Calculated properties

We ran PBEsol on ordered Cd<sub>0.75</sub>Hg<sub>0.25</sub>S<sub>0.5</sub>Te<sub>0.5</sub>(11-20) surface in P3m1, no. 156 (8.7 Å thin film) and found that its IP is 5.4 eV.